First-principles data

Ir5FeMg2B2 in P4/mbm, #127 / r2SCAN / formation energy: -0.49 eV atom⁻¹